compound  symmetry  case  method  remark  result
TaNb2VN4  P-6m2  -  PBEsol  doubtful: the average over energy may be far from the value at the Fermi level itself, and can even change the other way  D(E) averaged from about 0.4 eV below to about 0.4 eV above E_F 0.180 states/eV per atom
RhSbSe4  C2/m  -  r2SCAN  -  hole effective mass m_h* harmonically averaged over directions 0.414 m0
Nb3Ge2  P4/mbm  neutral Nb_Ge center, 30-atom host supercell, Ge-rich regime  r2SCAN  -  formation energy 3.61 eV
La4Al3Ga  C2/m  -  LDA  -  D(E) averaged from about 0.4 eV below to about 0.4 eV above E_F 0.671 states/eV per atom
Sc2CrC2  C2/m  (001) surface, 11.0 Å film  HSE03  doubtful: it includes the strain energy of another functional's geometry  surface formation energy 2.15 J/m²
MoO3-II  P21/m  Bi substituting for Mo, 1 in 8  HSE06  doubtful: it includes the strain energy of another functional's geometry  ΔE_sub 7.78 eV
Ti4Ni2O  Fd-3m  -  HSE06  -  D(E) averaged from about 0.4 eV below to about 0.4 eV above E_F 0.395 states/eV per atom; DOS spin polarization near E_F 25.74 %; maximum atom-resolved spin moment 0.560 Bohr magnetons
Hf2ZrVN4  R3m  (11-20) surface, 6.3 Å film  vdW-DF-cx  doubtful: it includes the strain energy of another functional's geometry  surface formation energy 3.03 J/m²
La2Rh2Zn  -  (001) thin film, ~12 Å thick, indexed on the ordered crystal's axes  HSE06  -  D(E) averaged from about 0.2 eV below to about 0.2 eV above E_F 0.483 states/eV per atom
ordered Hf1.5Zr0.5MoSi2  Amm2  -  PET-MAD-S 1.6 (machine-learned potential)  -  atomic volume 16.6 Å³/atom
YHf2Rh3  P4/mmm  (101) surface, 9.2 Å film  HSE06  -  D(E) averaged from about 0.2 eV below to about 0.2 eV above E_F 0.482 states/eV per atom
(101) Ti4IrRh surface  P4/mmm  film thickness 11.6 Å  PET-OMAD-S (machine-learned potential)  -  surface formation energy 2.36 J/m²